Computed values

| compound | symmetry | functional | result |
|---|---|---|---|
| Ac₂MgVO₆ | R3̄, #148 | r2SCAN+U | magnetization 0.094 T |
| AuSe2Br | Cm | r2SCAN+rVV10 | CIELAB lightness 75; CIELAB a* 1; b* coordinate in CIELAB colour space 2; chroma C* 2 |